Computed values

(221)-oriented LaCuO3 surface in Pm-3m, #221, terminated by Cu0.5O0.5 (out of CuO2) over a half layer of LaO, CuO1.5 (out of CuO2) and LaO and, on the other side, terminated by 0.5 O (out of CuO2) over a half layer of LaO, Cu0.5O1.5 (out of CuO2) and LaO; DFT-r2SCAN; mean tensile surface stress averaged over directions 0.5 N/m
(201)-oriented Y3SeO7 surface in C222_1, #20, terminated by O over Se and, on the other side, terminated by O over Y; DFT-r2SCAN; mean tensile surface stress averaged over directions 0.5 N/m
(112)-oriented MgRu2O8 surface in P1, #1, terminated by a half layer of O over O and, on the other side, terminated by a half layer of O over Mg; r2SCAN+rVV10; mean tensile surface stress averaged over directions 0.2 N/m
Ag3SeF8 in C222, (111) surface, ending in F over Ag and, on the other side, ending in F over F; DFT-r2SCAN; mean tensile surface stress averaged over directions -0.1 N/m